Simulation summary

When the tetragonal AlInAs₂(100) [zincblende (110)]/tetragonal copper indium diselenide (110) interface is calculated with r2SCAN+rVV10 with HSE06 band edges, the Ev(AlInAs₂) - Ev(CuInSe₂) is 0.177 eV and the Ec(AlInAs₂) - Ec(CuInSe₂) is 0.834 eV. When the monoclinic SrBi₂O₄(100)/orthorhombic gadolinium aluminate (001) interface is calculated with r2SCAN+rVV10 with HSE06 band edges (remark: 4f levels left out), the Ev(SrBi₂O₄) - Ev(GdAlO₃) is 1.02 eV and the Ec(SrBi₂O₄) - Ec(GdAlO₃) is -2.28 eV. We ran r2SCAN+rVV10 with HSE06 band edges on the cubic strontium fluoride (110)/orthorhombic lead zirconate (100) interface, coincidence cell 2 and found that its Ev(SrF₂) - Ev(PbZrO₃) is -4.04 eV and its Ec(SrF₂) - Ec(PbZrO₃) is 1.50 eV. We ran r2SCAN+rVV10 with HSE06 band edges on R-3m BaGeF6(01-12) on P42/m La2Pd2O5(111) and found that its Ev(BaGeF₆) - Ev(La₂Pd₂O₅) is -4.71 eV and its Ec(BaGeF₆) - Ec(La₂Pd₂O₅) is 0.984 eV. When the tetragonal tin monoxide (001)/tetragonal Sr₃Ti₂O₇(001) interface is calculated with r2SCAN+rVV10 with HSE06 band edges, the Ev(SnO) - Ev(Sr₃Ti₂O₇) is 0.611 eV and the Ec(SnO) - Ec(Sr₃Ti₂O₇) is -2.60 eV. When P63/mmc MoSe2(0001) on R-3c Ga2O3(0001) is calculated with r2SCAN+rVV10 with HSE06 band edges, the Ev(MoSe₂) - Ev(Ga₂O₃) is 1.84 eV and the Ec(MoSe₂) - Ec(Ga₂O₃) is -1.39 eV. When C2/m In2Ge2O7(010) on P3121 Se(10-10) is calculated with r2SCAN+rVV10 with HSE06 band edges, the Ev(In₂Ge₂O₇) - Ev(Se) is -1.91 eV and the Ec(In₂Ge₂O₇) - Ec(Se) is 0.394 eV. We ran r2SCAN+rVV10 with HSE06 band edges on the cubic aluminum arsenide (110)/rhombohedral boron(112̄0) interface and found that its Ev(AlAs) - Ev(B) is -1.19 eV and its Ec(AlAs) - Ec(B) is -1.26 eV. We ran r2SCAN+rVV10 with HSE06 band edges on the orthorhombic AlO₂H(100)/titanium dioxide (110) (P4₂/mnm) interface and found that its Ev(AlO₂H) - Ev(TiO₂) is -0.716 eV and its Ec(AlO₂H) - Ec(TiO₂) is 3.76 eV. We ran r2SCAN+rVV10 with HSE06 band edges on P63/mmc MgMoN2(0001) on Pnna BiNbO4(010) and found that its Ev(MgMoN₂) - Ev(BiNbO₄) is 3.81 eV and its Ec(MgMoN₂) - Ec(BiNbO₄) is 0.952 eV. When P3121 AlAsO4(01-12) on P3221 SiO2(01-11) is calculated with r2SCAN+rVV10 with HSE06 band edges, the Ev(AlAsO₄) - Ev(SiO₂) is -0.274 eV and the Ec(AlAsO₄) - Ec(SiO₂) is -1.91 eV. We ran r2SCAN+rVV10 with HSE06 band edges on the tetragonal Ba₄Sb₂O(001)/orthorhombic Na₂PtO₂(011) interface and found that its Ev(Ba₄Sb₂O) - Ev(Na₂PtO₂) is 1.66 eV and its Ec(Ba₄Sb₂O) - Ec(Na₂PtO₂) is -0.572 eV. We ran r2SCAN+rVV10 with HSE06 band edges on P4mm BaTiO3(110) on Fd-3m Ge(110), fit 3 and found that its Ev(BaTiO₃) - Ev(Ge) is -3.67 eV and its Ec(BaTiO₃) - Ec(Ge) is -1.06 eV. Experimentally, the interface of Ge with BaTiO3 has a conduction band offset of 0.1 eV (in size, approximate; epitaxial a-axis film on Ge with half-monolayer Sr template). We ran r2SCAN+rVV10 with HSE06 band edges on I4/mmm CsAuCl3(001) on I4/mmm Ca4Sb2O(001) and found that its Ev(CsAuCl₃) - Ev(Ca₄Sb₂O) is -1.08 eV and its Ec(CsAuCl₃) - Ec(Ca₄Sb₂O) is -1.60 eV. When the cubic lead selenide (100)/cubic lithium sulfide (110) interface is calculated with r2SCAN+rVV10 with HSE06 band edges, the Ev(PbSe) - Ev(Li₂S) is 1.69 eV and the Ec(PbSe) - Ec(Li₂S) is -2.32 eV. When the zircon-type zirconium silicate (100)/tetragonal barium orthoplumbate (110) interface is calculated with r2SCAN+rVV10 with HSE06 band edges, the Ev(ZrSiO₄) - Ev(Ba₂PbO₄) is -1.92 eV and the Ec(ZrSiO₄) - Ec(Ba₂PbO₄) is 2.16 eV. We ran r2SCAN+rVV10 with HSE06 band edges on the rhombohedral indium monoselenide (0001)/hexagonal molybdenum diselenide (0001) interface and found that its Ev(InSe) - Ev(MoSe₂) is -0.180 eV and its Ec(InSe) - Ec(MoSe₂) is -0.457 eV. We ran r2SCAN+rVV10 with HSE06 band edges on P-3m1 La2O3(0001) on Pnma SrIn2O4(100), fit 2 and found that its Ev(La₂O₃) - Ev(SrIn₂O₄) is 0.130 eV and its Ec(La₂O₃) - Ec(SrIn₂O₄) is 1.92 eV. When the rock-salt sodium iodide (100)/cubic strontium titanate (100) interface is calculated with r2SCAN+rVV10 with HSE06 band edges, the Ev(NaI) - Ev(SrTiO₃) is 1.74 eV and the Ec(NaI) - Ec(SrTiO₃) is 2.88 eV. We ran r2SCAN+rVV10 with HSE06 band edges on the 4H silicon carbide (101̄0)/tetragonal tin dioxide (110) interface and found that its Ev(SiC) - Ev(SnO₂) is 1.14 eV and its Ec(SiC) - Ec(SnO₂) is 1.42 eV. When Fddd RuGa2(111) on P3221 SiO2(01-11) is calculated with r2SCAN+rVV10 with HSE06 band edges, the Ev(RuGa₂) - Ev(SiO₂) is 4.60 eV and the Ec(RuGa₂) - Ec(SiO₂) is -2.68 eV. We ran r2SCAN+rVV10 with HSE06 band edges on the trigonal neodymium oxyselenide (0001)/monoclinic hexaindium heptasulfide (101) interface (remark: 4f levels left out) and found that its Ev(Nd₂O₂Se) - Ev(In₆S₇) is -0.343 eV and its Ec(Nd₂O₂Se) - Ec(In₆S₇) is 1.93 eV. When P-3m1 La2O2S(0001) on P6322 BaAl2O4(0001) is calculated with r2SCAN+rVV10 with HSE06 band edges, the Ev(La₂O₂S) - Ev(BaAl₂O₄) is 1.35 eV and the Ec(La₂O₂S) - Ec(BaAl₂O₄) is -0.206 eV. We ran r2SCAN+rVV10 with HSE06 band edges on the tetragonal InGaAs₂(100) [zincblende (110)]/rhombohedral magnesium titanate (101̄4) interface and found that its Ev(InGaAs₂) - Ev(MgTiO₃) is 3.73 eV and its Ec(InGaAs₂) - Ec(MgTiO₃) is -0.981 eV. We ran r2SCAN+rVV10 with HSE06 band edges on the cubic silicon(111)/monoclinic AlGa₃N₄(010) [wurtzite (11-20)] interface and found that its Ev(Si) - Ev(AlGa₃N₄) is 2.19 eV and its Ec(Si) - Ec(AlGa₃N₄) is -0.423 eV. We ran r2SCAN+rVV10 with HSE06 band edges on the antiperovskite Na₃OCl(100)/cubic strontium zirconate (100) interface and found that its Ev(Na₃OCl) - Ev(SrZrO₃) is -0.230 eV and its Ec(Na₃OCl) - Ec(SrZrO₃) is -1.42 eV. We ran r2SCAN+rVV10 with HSE06 band edges on I-42d CdSnAs2(101) on I41/amd HfSiO4(100) and found that its Ev(CdSnAs₂) - Ev(HfSiO₄) is 4.38 eV and its Ec(CdSnAs₂) - Ec(HfSiO₄) is -2.72 eV. When the cubic gallium arsenide (111)B/trigonal lanthanum oxide (0001) interface is calculated with r2SCAN+rVV10 with HSE06 band edges, the Ev(GaAs) - Ev(La₂O₃) is 2.57 eV and the Ec(GaAs) - Ec(La₂O₃) is -1.39 eV. We ran r2SCAN+rVV10 with HSE06 band edges on the orthorhombic indium phosphate (010)/trigonal BaMg₂P₂(101̄1) interface and found that its Ev(InPO₄) - Ev(BaMg₂P₂) is -3.25 eV and its Ec(InPO₄) - Ec(BaMg₂P₂) is -0.477 eV. We ran r2SCAN+rVV10 with HSE06 band edges on the cubic cadmium telluride (110)/tetragonal Ag₂BaGeS₄(001) interface and found that its Ev(CdTe) - Ev(Ag₂BaGeS₄) is 0.00817 eV and its Ec(CdTe) - Ec(Ag₂BaGeS₄) is -0.327 eV. We ran r2SCAN+rVV10 with HSE06 band edges on I4/mmm Sr4P2O(101) on Pnma SnSe(100) and found that its Ev(Sr₄P₂O) - Ev(SnSe) is -0.0961 eV and its Ec(Sr₄P₂O) - Ec(SnSe) is 0.827 eV. We ran r2SCAN+rVV10 with HSE06 band edges on the fluorite-type mercuric fluoride (111)/hexagonal zinc oxide (0001)A interface and found that its Ev(HgF₂) - Ev(ZnO) is -1.78 eV and its Ec(HgF₂) - Ec(ZnO) is -1.81 eV.